First-principles data

When the reaction O-H* + HfCp(NMe2)3 → O-Hf(C5H5)(NMe2)2* + HNMe2 (HfCp(NMe2)3 = (cyclopentadienyl)tris(dimethylamido)hafnium) at a full inhibitor layer of butanoic acid (bound by nPrCOOH + OH* → C4H7O2* + H2O; 3.4 per nm²), less one molecule per cell, on a-SiO₂ with an OH site density of 4.1 sites/nm² (1.45 nm² periodic slab, gas held at 10 Pa) is calculated with transition-state theory on HSE06-D3(BJ)//r²SCAN+rVV10 (remark: not checked against measurements; from a constrained structure, not a true saddle; one patch of a glass that a learned potential made; the slab has a lower form; with estimated vibrations), the log k (base 10, k in s⁻¹) for the surface reaction from the adsorbed state at 250 °C is 11.4, the log10 of the back-reaction rate constant in s⁻¹ at 250 °C is 6.3 and the log10 of the probability of reaction per gas-surface collision at 250 °C is 0.0.